First-principles data

crystal & symmetry & functional & electron band mass [m0] \\
\hline
Ag2CdGeO4 & I-4 & HSE06 with spin–orbit coupling & 0.28 \\
Cl$_8$Li$_2$MnSr & P$\bar{1}$, triclinic & r²SCAN+U+rVV10 & 13.00 \\
Ca$_2$O$_6$TcY & P2$_1$/c, monoclinic & r²SCAN & 4.90 \\
RbAg2SbCl6 & R3 & r²SCAN+rVV10 & 1.50 \\
Cl$_4$F$_2$K$_2$Ta & C2/m, monoclinic & r²SCAN+rVV10 & 12.00 \\
HIRb & C2/m, monoclinic & r²SCAN+rVV10 & 0.81 \\
Tl2MnTi2Se6 & C2/m & r²SCAN+rVV10 & 1.10 \\
AgNb$_{13}$O$_{33}$ & C2, monoclinic & r²SCAN & 0.99 \\
silver sesquioxide & Fdd2, orthorhombic & r²SCAN & 1.00 \\
CoO$_{10}$P$_2$Ti$_2$ & P2$_1$/c, monoclinic & r²SCAN+U & 7.30 \\
KCuPaSe3 & Cmcm & r²SCAN+rVV10 & 5.50 \\
In2W3O12 & Pbcn & r²SCAN & 7.40 \\